Computed values

GFN1-xTB (tight binding) gives cubic nickel disilicide (NiSi2) [Fm-3m, cubic] (+2.25% shear strain between [110] and [001]) a lowest zone-center optical phonon frequency (negative if imaginary) of 172.2 cm-1.
PET-OMat-S (machine-learned potential) predicts that rhombohedral ZnIn4Sb4S [R3m, rhombohedral] has a lowest zone-center optical phonon frequency (negative if imaginary) of -35.28 cm-1.